{"compound": "C15 YPt2(110) grown on zinc-blende AlSb(110)", "method": "r2SCAN+rVV10", "shortest interatomic distance across the interface [Å]": 2.41, "interface dipole [eV]": -0.0565}
{"compound": "bcc Nb(110) grown on orthorhombic Cd2GeAs4(001), lattice match 3", "method": "r2SCAN+rVV10", "shortest interatomic distance across the interface [Å]": 2.53, "interface dipole [eV]": 0.0369}
{"compound": "trigonal PtSe2(0001) grown on rhombohedral SrNiF6(11-20)", "method": "r2SCAN+rVV10", "shortest interatomic distance across the interface [Å]": 2.67, "interface dipole [eV]": -2.58}
{"compound": "L10 MnPt(101) grown on rhombohedral La4Ti3O12(01-12), lattice match 2", "method": "r2SCAN+rVV10", "shortest interatomic distance across the interface [Å]": 1.91}
{"compound": "hexagonal Ti2AlC(0001) grown on cubic InSb(111)A", "method": "r2SCAN+rVV10", "shortest interatomic distance across the interface [Å]": 2.82, "interface dipole [eV]": 0.483}
{"compound": "Cmcm YGe3(010) on Pmn21 Te2SO7(010)", "method": "r2SCAN+rVV10", "shortest interatomic distance across the interface [Å]": 2.30, "interface dipole [eV]": -5.75}
{"compound": "I41md NbAs(103) on F-43m SiGe(110)", "method": "r2SCAN+rVV10", "shortest interatomic distance across the interface [Å]": 2.37, "interface dipole [eV]": -0.125}
{"compound": "rock-salt PaAs(100) grown on cubic BaO(100), lattice match 2", "method": "r2SCAN+rVV10", "shortest interatomic distance across the interface [Å]": 2.05, "interface dipole [eV]": 2.80}
{"compound": "Fm-3m NbN(100) on Cmcm YBO3(100)", "method": "r2SCAN+rVV10", "shortest interatomic distance across the interface [Å]": 2.22, "interface dipole [eV]": 0.420}
{"compound": "tetragonal FePt(101) grown on monoclinic Nb2O5(100)", "method": "r2SCAN+rVV10", "shortest interatomic distance across the interface [Å]": 1.91, "interface dipole [eV]": -0.324}
{"compound": "hexagonal Zr(0001) grown on perovskite LaRhO3(110)", "method": "r2SCAN+rVV10", "shortest interatomic distance across the interface [Å]": 2.05, "interface dipole [eV]": 1.49}
{"compound": "Im-3m Mo(100) on P63mc GaN(10-10)", "method": "r2SCAN+rVV10", "shortest interatomic distance across the interface [Å]": 2.08, "interface dipole [eV]": -0.610}
{"compound": "Fm-3m ScS(100) on Pnma YScO3(100)", "method": "r2SCAN+rVV10", "shortest interatomic distance across the interface [Å]": 1.97, "interface dipole [eV]": 0.223}
{"compound": "tetragonal MoSi2(101) grown on trigonal BaZnO2(10-10)", "method": "r2SCAN+rVV10", "shortest interatomic distance across the interface [Å]": 1.65, "interface dipole [eV]": 2.03}
{"compound": "hexagonal TaSi2(10-10) grown on cubic ZnSe(110)", "method": "r2SCAN+rVV10", "shortest interatomic distance across the interface [Å]": 2.39, "interface dipole [eV]": -0.933}
{"compound": "fcc Al(100) grown on hexagonal ZnO(10-10)", "method": "r2SCAN+rVV10", "shortest interatomic distance across the interface [Å]": 1.82, "interface dipole [eV]": -0.140}
{"compound": "fcc Rh(100) grown on tetragonal Sr3Ti2O7(001)", "method": "r2SCAN+rVV10", "shortest interatomic distance across the interface [Å]": 2.18, "interface dipole [eV]": 3.21}
{"compound": "cubic HfO2(110) grown on hexagonal CrSi2(10-10)", "method": "r2SCAN+rVV10", "shortest interatomic distance across the interface [Å]": 1.74}
{"compound": "fcc Cu(111) grown on ilmenite-type CaSnO3(0001)", "method": "r2SCAN+rVV10", "shortest interatomic distance across the interface [Å]": 2.71, "interface dipole [eV]": 3.02}
{"compound": "tetragonal MnGa(001) grown on GaSe(0001) (P63/mmc)", "method": "r2SCAN+rVV10", "shortest interatomic distance across the interface [Å]": 2.41}
{"compound": "bcc Ta(110) grown on scheelite CaWO4(001), lattice match 2", "method": "r2SCAN+rVV10", "shortest interatomic distance across the interface [Å]": 1.98, "interface dipole [eV]": 1.09}
{"compound": "rhombohedral NaYS2(10-14) grown on orthorhombic SrBi2Ta2O9(100)", "method": "r2SCAN+rVV10", "shortest interatomic distance across the interface [Å]": 2.20, "interface dipole [eV]": -1.55}
{"compound": "cubic LuMg(100) grown on cubic BaO(100)", "method": "r2SCAN+rVV10", "shortest interatomic distance across the interface [Å]": 2.03, "interface dipole [eV]": 2.44}
{"compound": "fcc Ag(111) grown on rhombohedral Ba3As2O8(0001)", "method": "r2SCAN+rVV10", "shortest interatomic distance across the interface [Å]": 3.08, "interface dipole [eV]": 1.90}
{"compound": "cubic NbC(100) grown on monoclinic LuNbO4(110)", "method": "r2SCAN+rVV10", "shortest interatomic distance across the interface [Å]": 2.25, "interface dipole [eV]": 1.04}
{"compound": "fcc Ag(100) grown on half-Heusler YNiSb(100)", "method": "r2SCAN+rVV10", "shortest interatomic distance across the interface [Å]": 2.56, "interface dipole [eV]": 0.664}
{"compound": "hexagonal MnAs(10-10) grown on tetragonal AlInP2(001) [zincblende (100)]", "method": "r2SCAN+rVV10", "shortest interatomic distance across the interface [Å]": 2.38, "interface dipole [eV]": 0.659}
{"compound": "bcc Ta(110) grown on hexagonal Li3P(0001)", "method": "r2SCAN+rVV10", "shortest interatomic distance across the interface [Å]": 2.55, "interface dipole [eV]": 3.11}
{"compound": "P-6m2 LiPd(10-10) on Pnma LaYO3(100)", "method": "r2SCAN+rVV10", "shortest interatomic distance across the interface [Å]": 1.95, "interface dipole [eV]": 1.48}
{"compound": "C2/m TaSb2(001) on Cmc21 Bi2SiO5(100)", "method": "r2SCAN+rVV10", "shortest interatomic distance across the interface [Å]": 1.79, "interface dipole [eV]": -0.226}
{"compound": "Im-3m Nb(100) on Fm-3m NaF(100)", "method": "r2SCAN+rVV10", "shortest interatomic distance across the interface [Å]": 2.44, "interface dipole [eV]": 3.46}
{"compound": "spinel Mg2GeO4(111) grown on trigonal TiS2(0001)", "method": "r2SCAN+rVV10", "shortest interatomic distance across the interface [Å]": 1.60}